DFT results

When an O atom (bonded to 1 In, 2 Ga and 1 Zn; 3.22 Å from the defect) at interstitial H (charge +1; as a hydroxyl; nearest metals In at 2.6 Å, In at 2.6 Å, Zn at 2.8 Å, Ga at 3.0 Å and Ga at 3.0 Å) in a-InGaZnO4 (low density, 5.53 g/cc) is calculated with HSE06 on r²SCAN geometries (remark: such values missed their lab check; a learned potential made the glass), the ¹⁷O C_Q is 4.09 MHz.